First-principles data

Within rev-vdW-DF2, TaTi3(100) (Imm2) (t_film = 5.6 Å) is found to have a work function of 3.5 eV.
The (001) surface of TaW5Mo6 (Immm) (20.1 Å film) was studied in vdW-DF3-opt2 (remark: doubtful), where its density of states within about 0.2 eV of the Fermi level equals 0.615 states/eV per atom.
Within rVV10, a sheet of CdSn2S3 (Imm2) (1 layer) is found to have a mean distance to the nearest neighbour of 2.624 Å, a height between the outermost atoms of 5.314 Å, a lattice constant a of 4.080 Å and a lattice constant b of 4.497 Å.
IrRu2Sc3 (P-3m1) was studied in PET-OMat-S (machine-learned potential), where its volume equals 17 Å³ per atom.
Al4Pt2RhRu (P4mm) was studied in AM05 (remark: doubtful: it includes the strain energy of another functional's geometry), where its formation energy equals -0.9 eV per atom.
Within LDA (VWN), Na at the Eu position in EuHBr (europium hydride bromide) (P4/nmm) (12.5% Na doping) is found to have a net spin moment of the cell of 48 μB and a largest spin moment on one atom of 6.750 μB.
Within rVV10, a 2D slab of TlBeSbCl6 (P3) (2-layer) (remark: doubtful) is found to have an ionization potential of 4.4 eV.
A neutral W vacancy (next to 4 S and 2 Se) in W3TaS4Se4 (Imm2) (24-atom supercell, referenced to the pure elements) was studied in HSE06+D3(BJ) (remark: doubtful: it includes the strain energy of another functional's geometry), where its formation energy equals 5.1 eV.
Within r2SCAN meta-GGA, a neutral Ge vacancy in Pd2Ge (I4/mmm) (cell size N_atoms = 24) is found to have a mean outward shift of the defect site's first shell of neighbours of -0.041 Å and a largest shift of a host atom of 0.041 Å.
Within r2SCAN+D3(BJ)-ATM, neutral H in an interstitial position in VNbI6 (P-31m) (cell size N_atoms = 24) is found to have a net spin moment of the cell of 7 μB and a largest spin moment on one atom of 2.583 μB.
Within DFT-LDA, neutral Cu on the Ti site in Al2CuNi2Ti (Amm2) (cell size N_atoms = 24) is found to have a density of states within about 0.4 eV of the Fermi level of 0.627 states/eV per atom.
Within GGA-PBEsol, ordered Cs1.5Rb0.5PdH2 (Amm2) (remark: doubtful) is found to have a static dielectric constant of 11.
MgHfZn2 (Fm-3m) was studied in r2SCAN meta-GGA, where its density of states within about 0.4 eV of the Fermi level equals 0.302 states/eV per atom.
TiCsTe2 (C2/c) was studied in r2SCAN+rVV10, where its formation energy equals -1.1 eV per atom.
ordered K0.4Li0.6Br(010) (C2/m) (t_film = 4.2 Å) was studied in HSE06 hybrid DFT, where its ionization potential equals 7.4 eV.
Within r2SCAN meta-GGA, the (010) surface of Ti3S (Cmcm) (9.2 Å film) is found to have a mean distance to the nearest neighbour of 2.483 Å, a distance between the film's outermost nuclei of 7.947 Å and a shortest distance between two atoms of 2.434 Å.